First-principles data

compound; symmetry; functional; elastic constant C11 [GPa]; elastic constant C12 [GPa]; elastic constant C13 [GPa]; elastic constant C22 [GPa]; elastic constant C23 [GPa]; elastic constant C33 [GPa]
monoclinic Ba₃O₁₆P₄Sc₂; P2₁/c, monoclinic; DFT (r2SCAN); 69.4; 35.9; 41.9; 89.5; 26.3; 181